Calculated properties

r2SCAN+rVV10 with HSE06 band edges gives the C(111) [Fd3̄m]/GeSe(100) [Pnma] heterojunction a hole barrier from C into GeSe of -0.37 eV and an electron barrier from GeSe into C of 3.60 eV.
r2SCAN+rVV10 with HSE06 band edges predicts that the TlBiS₂(0001) [R3̄m]/Na₂S(111) [Fm3̄m] heterojunction has a hole barrier from TlBiS₂ into Na₂S of 1.55 eV.
HSE06 predicts that I-42d CuAlS2(103) on I-42d CuInS2(103) (remark: not checked against measurements) has a hole barrier from CuAlS₂ into CuInS₂ of -0.29 eV and an electron barrier from CuInS₂ into CuAlS₂ of 1.65 eV.
r2SCAN+rVV10 with HSE06 band edges gives the Rb₂PbCl₆(110) [Fm3̄m]/GaSb(110) [F4̄3m] heterojunction a hole barrier from Rb₂PbCl₆ into GaSb of -2.55 eV and an electron barrier from GaSb into Rb₂PbCl₆ of -0.88 eV.
r2SCAN+rVV10 with HSE06 band edges predicts that the BaSi₂O₅(100) [Pnma]/ScBO₃(101̄4) [R3̄c] heterojunction has a hole barrier from BaSi₂O₅ into ScBO₃ of -1.36 eV and an electron barrier from ScBO₃ into BaSi₂O₅ of -1.00 eV.
r2SCAN+rVV10 with HSE06 band edges gives the CdSnP₂(100) [I4̄2d]/MgGeAs₂(001) [I4̄2d] heterojunction, coincidence cell 3 (remark: not checked against measurements) a hole barrier from CdSnP₂ into MgGeAs₂ of -0.14 eV and an electron barrier from MgGeAs₂ into CdSnP₂ of -0.46 eV.
r2SCAN+rVV10 with HSE06 band edges predicts that the AgAlSe₂(101) [I4̄2d]/InGaO₃(112̄0) [P6₃/mmc] heterojunction has a hole barrier from AgAlSe₂ into InGaO₃ of 2.19 eV and an electron barrier from InGaO₃ into AgAlSe₂ of 1.20 eV.
r2SCAN+rVV10 with dielectric-dependent hybrid r2SCAN band edges gives the AlP(110) [F4̄3m]/SiGe(110) [F4̄3m] heterojunction (remark: not checked against measurements) a hole barrier from AlP into SiGe of -1.73 eV and an electron barrier from SiGe into AlP of -0.20 eV.
r2SCAN+rVV10 with HSE06 band edges predicts that the ZrS₂(0001) [P3̄m1]/PtS(110) [P4₂/mmc] heterojunction has a hole barrier from ZrS₂ into PtS of -1.04 eV and an electron barrier from PtS into ZrS₂ of -0.94 eV.
r2SCAN+rVV10 gives the ZnSe(110) [F4̄3m]/AlP(110) [F4̄3m] heterojunction a hole barrier from ZnSe into AlP of 0.06 eV.
r2SCAN+rVV10 with HSE06 band edges gives Cmcm BaPdS2(110) on I-42d CuGaSe2(101) a hole barrier from BaPdS₂ into CuGaSe₂ of 0.15 eV and an electron barrier from CuGaSe₂ into BaPdS₂ of -0.01 eV.
r2SCAN+rVV10 with HSE06 band edges predicts that the TiO₂(100) [P4₂/mnm]/AgCu₂PS₄(010) [Pmn2₁] heterojunction has a hole barrier from TiO₂ into AgCu₂PS₄ of -2.27 eV and an electron barrier from AgCu₂PS₄ into TiO₂ of -1.38 eV.
r2SCAN+rVV10 with HSE06 band edges predicts that the AgGaS₂(110) [I4̄2d]/GaP(110) [F4̄3m] heterojunction (remark: this method missed its lab check) has a hole barrier from AgGaS₂ into GaP of -0.36 eV and an electron barrier from GaP into AgGaS₂ of -0.30 eV.
r2SCAN+rVV10 with HSE06 band edges predicts that P4/nmm LaCuOSe(101) on P63mc GaN(10-10) has a hole barrier from LaCuOSe into GaN of 1.64 eV and an electron barrier from GaN into LaCuOSe of 1.06 eV.
r2SCAN+rVV10 with HSE06 band edges gives the AlAs(110) [F4̄3m]/Ga₂AsP(100) [P4̄m2] [zincblende (110)] heterojunction, coincidence cell 3 (remark: this method missed its lab check) a hole barrier from AlAs into Ga₂AsP of -0.38 eV and an electron barrier from Ga₂AsP into AlAs of -0.16 eV.
r2SCAN+rVV10 with HSE06 band edges predicts that the MgPdF₆(011̄2) [R3̄]/AlPO₄(101̄0) [P3₁21] heterojunction has a hole barrier from MgPdF₆ into AlPO₄ of 0.23 eV and an electron barrier from AlPO₄ into MgPdF₆ of -3.37 eV.
r2SCAN+rVV10 with HSE06 band edges predicts that the Na₂Se(111) [Fm3̄m]/ZnPtF₆(011̄2) [R3̄] heterojunction has a hole barrier from Na₂Se into ZnPtF₆ of 3.26 eV and an electron barrier from ZnPtF₆ into Na₂Se of 1.94 eV.
r2SCAN+rVV10 with HSE06 band edges gives the Ba₂ZnAs₂(010) [Ibam]/AgInO₂(011̄2) [R3̄m] heterojunction a hole barrier from Ba₂ZnAs₂ into AgInO₂ of 1.37 eV and an electron barrier from AgInO₂ into Ba₂ZnAs₂ of 0.87 eV.
r2SCAN+rVV10 with HSE06 band edges gives the RuTe₂(100) [Pa3̄]/BeO(112̄0) [P6₃mc] heterojunction a hole barrier from RuTe₂ into BeO of 2.86 eV and an electron barrier from BeO into RuTe₂ of -6.03 eV.
r2SCAN+rVV10 with HSE06 band edges gives the RbErO₂(101̄4) [R3̄m]/TiO₂(101) [I4₁/amd] heterojunction (remark: 4f levels left out) a hole barrier from RbErO₂ into TiO₂ of 1.72 eV and an electron barrier from TiO₂ into RbErO₂ of 3.22 eV.
r2SCAN+rVV10 with dielectric-dependent hybrid r2SCAN band edges predicts that the GaAs(110) [F4̄3m]/InGaAs₂(100) [P4̄m2] [zincblende (110)] heterojunction (remark: not checked against measurements) has a hole barrier from GaAs into InGaAs₂ of -0.15 eV and an electron barrier from InGaAs₂ into GaAs of 0.61 eV.
r2SCAN+rVV10 with HSE06 band edges predicts that the ZnGeAs₂(101) [I4̄2d]/WS₂(0001) [P6₃/mmc] heterojunction has a hole barrier from ZnGeAs₂ into WS₂ of 0.55 eV and an electron barrier from WS₂ into ZnGeAs₂ of 0.06 eV.
r2SCAN+rVV10 predicts that the InAs(110) [F4̄3m]/AgAlTe₂(110) [I4̄2d] heterojunction (remark: not checked against measurements) has a hole barrier from InAs into AgAlTe₂ of 0.05 eV and an electron barrier from AgAlTe₂ into InAs of -1.50 eV.
r2SCAN+rVV10 with HSE06 band edges predicts that the AlAs(110) [F4̄3m]/HoN(100) [Fm3̄m] heterojunction (remark: 4f levels left out) has a hole barrier from AlAs into HoN of 0.20 eV and an electron barrier from HoN into AlAs of 1.35 eV.
r2SCAN+rVV10 with HSE06 band edges gives the La₂O₃(0001) [P3̄m1]/WSe₂(0001) [P6₃/mmc] heterojunction a hole barrier from La₂O₃ into WSe₂ of -1.57 eV and an electron barrier from WSe₂ into La₂O₃ of 2.29 eV.
r2SCAN+rVV10 with HSE06 band edges predicts that the Zn₂SnO₄(001) [Imma] [spinel (100)]/CuAlTe₂(001) [I4̄2d] heterojunction has a hole barrier from Zn₂SnO₄ into CuAlTe₂ of -2.81 eV and an electron barrier from CuAlTe₂ into Zn₂SnO₄ of -2.11 eV.